* Ru3CN2 (Amm2), on the lattice of Ta3CN2: optB88-vdW computed band gap 0.00 eV
* MgYPd2 (P4/mmm): TM average DOS within approximately ±0.2 eV of the Fermi level 0.417 states/eV per atom, Fermi velocity averaged over the Fermi surface 6.500 10⁵ m/s
* ZrMo2N3 (P-6m2, no. 187): GGA-PBEsol bulk modulus B0 323 GPa
* ZrSn2S4Se2 (P3m1, no. 156), -1.5% [11-20] uniaxial strain: MACE-MPA-0+D3(BJ) (machine-learned potential) (remark: without LO-TO splitting) highest phonon wavenumber at q = 0 (without LO–TO splitting) 341 cm⁻¹
* W2CuAl5 (P4/mmm): r²SCAN cell volume per atom 14.5 Å^3/atom
* cubic calcium metasilicate perovskite, -1% [001] uniaxial strain: HSE (remark: without LO-TO splitting) highest phonon wavenumber at q = 0 (without LO–TO splitting) 777 cm⁻¹
* Sc6InYN8 (R3m, no. 160): r²SCAN (remark: without LO-TO splitting) highest phonon wavenumber at q = 0 (without LO–TO splitting) 650 cm⁻¹
* NbIrPb (F-43m, no. 216): GW (G0W0@HSE06) computed band gap 1.06 eV
* CaMgZn2Al (I-4m2): r²SCAN cell length a 4.282 angstrom, c-axis length 11.23 angstrom, theoretical density 3.583 g cm⁻³, mean distance to the closest neighbouring atom 2.697 angstrom, minimum first-shell distance around Zn 2.447 angstrom, first-shell Zn bond distance (max.) 2.663 angstrom
* PbTi2SnO6 (Amm2, no. 38), +3.6% (001) biaxial strain: mBEEF (remark: doubtful: it relaxed to a cell whose proportions differ from the given one's by over 8%) computed minimum direct energy gap 1.703 eV
* Zn2SnS4 (I-4, no. 82): SevenNet-l3i5+D3(BJ) (machine-learned potential) Hill-averaged shear modulus GH 22.45 GPa, Young's modulus (Voigt–Reuss–Hill average) 57.82 GPa, elastic stiffness c11 60.98 GPa, elastic stiffness c12 40.68 GPa, elastic stiffness c13 35.96 GPa, elastic stiffness c33 61.65 GPa
* Rh2Sn3Pb (Fmm2, no. 42): PET-OMat-S (machine-learned potential) cell volume per atom 20.9 Å^3/atom